Crystal & Space group & Case & Method & Remark & Result \\
\hline
pair of neutral Fe and As atoms in vacuum & - & lowest electronic state found, head-on collision, by centre-of-mass energy & scalar-relativistic CCSD(T) & not checked against measurements; less sure, as one determinant describes the pair poorly & minimum interatomic separation R$_{min}$ in a collision at 100 eV 1.006 angstrom \\
indium gallium zinc oxide & P2/m & gallium-site technetium, Ga and Zn ordered in rows, charge +2, spin 1, about Cs symmetry, nucleus: O with 1 Tc at 1.94 Å and 3 In at 2.25 to 2.31 Å, 1.94 Å from the atom with the most spin & PBEsol on HSE06 geometries & - & isotropic ¹⁷O hyperfine constant A$_{iso}$ -0.52 MHz; oxygen-17 anisotropic hyperfine constant b, defined by A∥ = a + 2b 4.29 MHz; ¹⁷O quadrupole coupling constant -2.05 MHz; Voronoi spin population of the atom 0.117 electrons \\
Pt(CH$_3$) adsorbed on Si-terminated PtSi(011) (axes b < a < c) & - & - & optB88-vdW//rev-vdW-DF2 & the same calculation in rev-vdW-DF2 missed its lab check & energy of formation from Pt(s), CH$_4$(g) and H$_2$(g) 0.44 eV \\
gallium zinc oxide (amorphous, 1 Ga per 1 Zn) & - & O atom (neighbours Ga at 1.90 Å (which has 3 O), Zn at 1.96 Å (4 O), Zn at 1.97 Å (4 O), Zn at 2.13 Å (3 O); 2.84 Å from the defect) at an O vacancy holding one H (charge 0; as H on metal; the missing O was bonded to 2 Ga and 2 Zn; nearest metals Ga at 1.6 Å, Ga at 1.7 Å, Zn at 2.1 Å, Zn at 2.4 Å and Zn at 2.9 Å) & DFT-r2SCAN & not checked against measurements; a learned potential made the glass; this form is never the stable one in HSE06 & isotropic component of the ¹⁷O hyperfine tensor -111 MHz; smallest-magnitude principal value of the ¹⁷O hyperfine tensor -97.0 MHz; intermediate-magnitude principal value of the ¹⁷O hyperfine tensor -97.0 MHz; principal ¹⁷O hyperfine coupling constant of largest magnitude -139 MHz \\